Calculated properties

Rb2PtS2 in Immm / r2SCAN+rVV10 / stiffness coefficient c11 133 GPa / stiffness coefficient c12 28.7 GPa / stiffness coefficient c13 19.4 GPa / stiffness coefficient c22 57.6 GPa / stiffness coefficient c23 22.0 GPa / stiffness coefficient c33 64.2 GPa